Simulation summary

PBEsol predicts that the (331) surface of MgNi2Sb (Fm-3m) (no spin) (remark: perhaps lowered by a distortion) has a surface energy of 0.99 J/m². r²SCAN gives the (01-12) surface of VFe4Co (P3m1) a surface energy of 2.58 J/m². r²SCAN gives the (0 0 1) surface plane of PrAsO$_4$ (praseodymium arsenate) (I4$_1$/a, tetragonal) a surface energy of 0.87 J/m². r²SCAN predicts that ZnSmAsO(1 0 1) (P4/nmm, tetragonal) has a surface energy of 0.94 J/m². r²SCAN gives intermetallic Y$_2$Rh$_3$Ga$_9$(3 1 0) (Cmcm, orthorhombic) a surface energy of 1.39 J/m². r²SCAN gives intermetallic Sc$_2$OsIr(3 1 1) (Fm$\bar{3}$m, cubic) a surface energy of 2.25 J/m². r²SCAN gives the (1 1 0) surface plane of hafnium selenide Hf$_2$Se$_3$ (Cc, monoclinic) a surface energy of 0.69 J/m². r²SCAN predicts that the (311) surface of SnSe2 (Fd-3m) has a surface energy of 0.32 J/m². r²SCAN predicts that the (0 1 0) surface plane of manganese gallium germanide Mn$_2$GaGe (P2$_1$, monoclinic) has a surface energy of 1.10 J/m². r²SCAN predicts that the (10-17) surface of Nb4Ru (R-3m) has a surface energy of 2.74 J/m². r2SCAN+rVV10 gives the (010) surface of Li2ZnSnS4 (Pc) a surface energy of 0.46 J/m². r²SCAN predicts that intermetallic Na$_3$Ag$_3$Ga$_8$(0 1 1) (Immm, orthorhombic) has a surface energy of 0.68 J/m². r²SCAN gives intermetallic Ca$_2$Ir$_3$Al$_9$(0 0 1) (Cmcm, orthorhombic) a surface energy of 1.45 J/m². r²SCAN predicts that triple perovskite barium cobalt niobate(0001) (remark: may be polar) has a surface energy of 1.43 J/m². r²SCAN gives PtSi$_3$P$_2$($\bar{1}$ 1 2) (P1, triclinic) a surface energy of 1.28 J/m². r²SCAN predicts that the (0 0 1) surface plane of W$_2$B (ditungsten boride) (I4/mcm, tetragonal) has a surface energy of 3.18 J/m².